With DFT (r2SCAN), we obtain for a near-interface H interstitial at Al<sub>2</sub>O<sub>3</sub> on Al<sub>0.25</sub>Ga<sub>0.75</sub>N(0001) (2.1 Å into the amorphous Al2O3 from interface 2, the N face, (000-1), of Al0.25Ga0.75N against Al2O3, bonded to 1 O at charge +1, bonded to 2 Al at charge -1) (remark: one site in one model; shallow levels aren't counted; its depth differs with its charge) a stable charge state at the VBM of Al<sub>0.25</sub>Ga<sub>0.75</sub>N of 1 e and a favored charge state under n-type-limit conditions, E<sub>F</sub> = E<sub>C</sub> of Al<sub>0.25</sub>Ga<sub>0.75</sub>N of -1 e.